Relaxed structures from a DFT study of these cases:
- a bilayer of α-In2Se3-type In2S3 (fourfold side down) on α-In2Se3-type In2S3 (fourfold side up) in AcBbA BcCaB stacking; under a vertical pressure of 1 GPa, sites lettered from the bottom, anions in capitals
- a bilayer of α-In2Se3-type In2S3 (fourfold side down) on α-In2Se3-type In2S3 (fourfold side up) midway between AcBbA BcCaB and AcBbA CaAbC stacking; under a vertical pressure of 1 GPa, sites lettered from the bottom, anions in capitals
- a bilayer of α-In2Se3-type In2S3 (fourfold side down) on α-In2Se3-type In2S3 (fourfold side up) in AcBbA AbBcA stacking; under a vertical pressure of 1 GPa, sites lettered from the bottom, anions in capitals
- a bilayer of α-In2Se3-type In2S3 (fourfold side down) on α-In2Se3-type In2S3 (fourfold side up) sliding from AcBbA BcCaB to AcBbA CaAbC stacking; under a vertical pressure of 1 GPa, sites lettered from the bottom, anions in capitals
- a bilayer of α-In2Se3-type In2S3 (fourfold side down) on α-In2Se3-type In2S3 (fourfold side up) with its upper layer shifted 5/12 of the cell's long diagonal from AcBbA AbBcA stacking; under a vertical pressure of 1 GPa, sites lettered from the bottom, anions in capitals

They can include metastable forms, forms that only their symmetry keeps from distorting, and reference structures, such as a clean host or a free molecule. Many lattices were held, and may come from another functional.

A free-standing sheet (4 In and 6 S atoms), relaxed in r2SCAN+rVV10 under a vertical pressure of 1 GPa:
10
Lattice="3.3495 -1.9338 0 3.3495 1.9338 0 0 0 30" pbc="T T F"
S 0 0 6.88
In 4.466 0 8.074
S 2.233 0 9.693
In 2.233 0 12.071
S 0 0 13.209
S 0 0 16.791
In 2.233 0 17.929
S 2.233 0 20.307
In 4.466 0 21.926
S 0 0 23.12

A free-standing sheet (4 In and 6 S atoms), relaxed in r2SCAN+rVV10 with the layers' lateral shift held under a vertical pressure of 1 GPa:
10
Lattice="3.3495 -1.9338 0 3.3495 1.9338 0 0 0 30" pbc="T T F"
S 0.931 0 7.497
In 5.435 0 8.679
S 2.804 0 10.463
In 0.988 0 12.281
S 5.472 0 13.452
S 1.063 0 16.307
In 3.294 0 17.44
S 3.376 0 19.816
In 5.625 0 21.435
S 1.157 0 22.629

A free-standing sheet (4 In and 6 S atoms), relaxed in r2SCAN+rVV10 under a vertical pressure of 1 GPa:
10
Lattice="3.3495 -1.9338 0 3.3495 1.9338 0 0 0 30" pbc="T T F"
S 0 0 7.243
In 4.466 0 8.437
S 2.233 0 10.056
In 2.233 0 12.433
S 0 0 13.567
S 2.233 0 16.434
In 4.466 0 17.567
S 4.466 0 19.944
In 0 0 21.563
S 2.233 0 22.757

A free-standing sheet (4 In and 6 S atoms), relaxed in r2SCAN+rVV10 with the layers' lateral shift held under a vertical pressure of 1 GPa:
10
Lattice="3.3495 -1.9338 0 3.3495 1.9338 0 0 0 30" pbc="T T F"
S 6.611 0 7.231
In 4.375 0 8.425
S 2.18 0 10.046
In 2.351 0 12.418
S 0.113 0 13.552
S 2.65 0 16.449
In 4.879 0 17.583
S 5.092 0 19.952
In 0.67 0 21.574
S 2.898 0 22.768

A free-standing sheet (4 In and 6 S atoms), relaxed in r2SCAN+rVV10 with the layers' lateral shift held under a vertical pressure of 1 GPa:
10
Lattice="3.3495 -1.9338 0 3.3495 1.9338 0 0 0 30" pbc="T T F"
S 6.688 0 7.178
In 4.454 0 8.372
S 2.222 0 9.991
In 2.253 0 12.368
S 0.014 0 13.503
S 3.363 0 16.497
In 5.602 0 17.632
S 5.572 0 20.009
In 1.105 0 21.628
S 3.338 0 22.822

A free-standing sheet (4 In and 6 S atoms), relaxed in rev-vdW-DF2 under a vertical pressure of 1 GPa:
10
Lattice="3.3693 -1.9453 0 3.3693 1.9453 0 0 0 31" pbc="T T F"
S 0 0 7.357
In 4.492 0 8.569
S 2.246 0 10.183
In 2.246 0 12.582
S 0 0 13.741
S 0 0 17.259
In 2.246 0 18.418
S 2.246 0 20.817
In 4.492 0 22.431
S 0 0 23.643

A free-standing sheet (4 In and 6 S atoms), relaxed in rev-vdW-DF2 with the layers' lateral shift held under a vertical pressure of 1 GPa:
10
Lattice="3.3693 -1.9453 0 3.3693 1.9453 0 0 0 31" pbc="T T F"
S 0.938 0 7.99
In 5.47 0 9.19
S 2.818 0 10.979
In 0.992 0 12.801
S 5.505 0 13.992
S 1.064 0 16.761
In 3.309 0 17.914
S 3.397 0 20.311
In 5.662 0 21.925
S 1.168 0 23.137

A free-standing sheet (4 In and 6 S atoms), relaxed in rev-vdW-DF2 under a vertical pressure of 1 GPa:
10
Lattice="3.3693 -1.9453 0 3.3693 1.9453 0 0 0 31" pbc="T T F"
S 0 0 7.731
In 4.492 0 8.943
S 2.246 0 10.556
In 2.246 0 12.955
S 0 0 14.109
S 2.246 0 16.892
In 4.492 0 18.045
S 4.492 0 20.443
In 0 0 22.057
S 2.246 0 23.268

A free-standing sheet (4 In and 6 S atoms), relaxed in rev-vdW-DF2 with the layers' lateral shift held under a vertical pressure of 1 GPa:
10
Lattice="3.3693 -1.9453 0 3.3693 1.9453 0 0 0 31" pbc="T T F"
S 6.647 0 7.711
In 4.397 0 8.923
S 2.19 0 10.539
In 2.37 0 12.932
S 0.119 0 14.087
S 2.666 0 16.915
In 4.91 0 18.069
S 5.121 0 20.46
In 0.673 0 22.077
S 2.914 0 23.289

A free-standing sheet (4 In and 6 S atoms), relaxed in rev-vdW-DF2 with the layers' lateral shift held under a vertical pressure of 1 GPa:
10
Lattice="3.3693 -1.9453 0 3.3693 1.9453 0 0 0 31" pbc="T T F"
S 6.726 0 7.662
In 4.479 0 8.874
S 2.235 0 10.488
In 2.268 0 12.887
S 0.016 0 14.042
S 3.385 0 16.958
In 5.637 0 18.113
S 5.604 0 20.512
In 1.11 0 22.126
S 3.357 0 23.338

A free-standing sheet (4 In and 6 S atoms), relaxed in optB86b-vdW under a vertical pressure of 1 GPa:
10
Lattice="3.3621 -1.9411 0 3.3621 1.9411 0 0 0 31" pbc="T T F"
S 0 0 7.356
In 4.483 0 8.57
S 2.241 0 10.184
In 2.241 0 12.582
S 0 0 13.743
S 0 0 17.257
In 2.241 0 18.418
S 2.241 0 20.816
In 4.483 0 22.43
S 0 0 23.644

A free-standing sheet (4 In and 6 S atoms), relaxed in optB86b-vdW with the layers' lateral shift held under a vertical pressure of 1 GPa:
10
Lattice="3.3621 -1.9411 0 3.3621 1.9411 0 0 0 31" pbc="T T F"
S 0.939 0 7.989
In 5.459 0 9.192
S 2.824 0 10.979
In 0.983 0 12.793
S 5.486 0 13.988
S 1.057 0 16.761
In 3.297 0 17.917
S 3.392 0 20.312
In 5.654 0 21.927
S 1.169 0 23.141

A free-standing sheet (4 In and 6 S atoms), relaxed in optB86b-vdW under a vertical pressure of 1 GPa:
10
Lattice="3.3621 -1.9411 0 3.3621 1.9411 0 0 0 31" pbc="T T F"
S 0 0 7.724
In 4.483 0 8.938
S 2.241 0 10.552
In 2.241 0 12.948
S 0 0 14.106
S 2.241 0 16.895
In 4.483 0 18.051
S 4.483 0 20.448
In 0 0 22.061
S 2.241 0 23.276

A free-standing sheet (4 In and 6 S atoms), relaxed in optB86b-vdW with the layers' lateral shift held under a vertical pressure of 1 GPa:
10
Lattice="3.3621 -1.9411 0 3.3621 1.9411 0 0 0 31" pbc="T T F"
S 6.63 0 7.709
In 4.385 0 8.924
S 2.183 0 10.54
In 2.369 0 12.93
S 0.122 0 14.089
S 2.647 0 16.914
In 4.885 0 18.071
S 5.119 0 20.458
In 0.682 0 22.075
S 2.917 0 23.29

A free-standing sheet (4 In and 6 S atoms), relaxed in optB86b-vdW with the layers' lateral shift held under a vertical pressure of 1 GPa:
10
Lattice="3.3621 -1.9411 0 3.3621 1.9411 0 0 0 31" pbc="T T F"
S 6.71 0 7.657
In 4.468 0 8.872
S 2.228 0 10.486
In 2.266 0 12.883
S 0.018 0 14.041
S 3.38 0 16.959
In 5.628 0 18.117
S 5.59 0 20.514
In 1.106 0 22.128
S 3.348 0 23.343

A free-standing sheet (4 In and 6 S atoms), relaxed in LDA under a vertical pressure of 1 GPa:
10
Lattice="3.3121 -1.9122 0 3.3121 1.9122 0 0 0 30" pbc="T T F"
S 0 0 6.983
In 4.416 0 8.18
S 2.208 0 9.761
In 2.208 0 12.128
S 0 0 13.273
S 0 0 16.727
In 2.208 0 17.872
S 2.208 0 20.239
In 4.416 0 21.82
S 0 0 23.017

A free-standing sheet (4 In and 6 S atoms), relaxed in LDA with the layers' lateral shift held under a vertical pressure of 1 GPa:
10
Lattice="3.3121 -1.9122 0 3.3121 1.9122 0 0 0 30" pbc="T T F"
S 0.931 0 7.652
In 5.381 0 8.836
S 2.799 0 10.591
In 0.955 0 12.363
S 5.39 0 13.545
S 1.047 0 16.199
In 3.254 0 17.339
S 3.338 0 19.706
In 5.566 0 21.285
S 1.148 0 22.484

A free-standing sheet (4 In and 6 S atoms), relaxed in LDA under a vertical pressure of 1 GPa:
10
Lattice="3.3121 -1.9122 0 3.3121 1.9122 0 0 0 30" pbc="T T F"
S 0 0 7.375
In 4.416 0 8.572
S 2.208 0 10.153
In 2.208 0 12.519
S 0 0 13.662
S 2.208 0 16.339
In 4.416 0 17.481
S 4.416 0 19.847
In 0 0 21.428
S 2.208 0 22.625

A free-standing sheet (4 In and 6 S atoms), relaxed in LDA with the layers' lateral shift held under a vertical pressure of 1 GPa:
10
Lattice="3.3121 -1.9122 0 3.3121 1.9122 0 0 0 30" pbc="T T F"
S 6.545 0 7.355
In 4.333 0 8.552
S 2.157 0 10.134
In 2.317 0 12.495
S 0.104 0 13.639
S 2.653 0 16.362
In 4.862 0 17.505
S 5.019 0 19.866
In 0.635 0 21.448
S 2.84 0 22.645

A free-standing sheet (4 In and 6 S atoms), relaxed in LDA with the layers' lateral shift held under a vertical pressure of 1 GPa:
10
Lattice="3.3121 -1.9122 0 3.3121 1.9122 0 0 0 30" pbc="T T F"
S 6.605 0 7.3
In 4.395 0 8.498
S 2.191 0 10.079
In 2.241 0 12.445
S 0.025 0 13.589
S 3.337 0 16.411
In 5.553 0 17.555
S 5.503 0 19.921
In 1.083 0 21.502
S 3.292 0 22.7

A free-standing sheet (4 In and 6 S atoms), relaxed in r2SCAN+rVV10 with the layers' lateral shift held under a vertical pressure of 1 GPa:
10
Lattice="3.3495 -1.9338 0 3.3495 1.9338 0 0 0 30" pbc="T T F"
S 3.299 1.799 7.186
In 4.412 -0.142 8.379
S 2.194 -0.085 10.004
In 2.309 0.184 12.366
S 3.417 -1.756 13.501
S 3.417 0.306 16.499
In 5.659 0.299 17.634
S 5.543 0.568 19.996
In 4.412 -1.309 21.621
S 3.299 0.619 22.814
